When the Ag-Al compound AgAl3 in P4/mmm (-3% biaxial strain in the (001) plane, other dimensions held) is calculated with GGA-PBEsol (remark: doubtful), the electronic density of states near the Fermi level (within about 0.2 eV) is 0.335 states/eV per atom and the mean Fermi velocity ⟨v_F⟩ is 9.946 10⁵ m/s.

We ran r2SCAN meta-GGA on MnP-type NiSi in Pnma (at 6 GPa) and found that its electronic density of states near the Fermi level (within about 0.2 eV) is 0.244 states/eV per atom and its melting temperature is 1386 K. Experiment gives NiSi (MnP type, Pnma) at ambient pressure a melting point of 992 °C.

We ran GGA-PBEsol on the Mo-Ru compound MoRu3 in Imm2 and found that its electronic density of states near the Fermi level (within about 0.2 eV) is 0.844 states/eV per atom and its mean Fermi velocity ⟨v_F⟩ is 4.956 10⁵ m/s.

When CSi3 in Pmma is calculated with GGA-PBE, the electronic density of states near the Fermi level (within about 0.2 eV) is 0.149 states/eV per atom.